Mn<sub>4</sub>FeRu<sub>3</sub>Ni<sub>4</sub>In<sub>4</sub> in P-43m, no. 215 by AM05 (remark: doubtful: it includes the strain energy of another functional's geometry) -> formation energy 0.10 eV/atom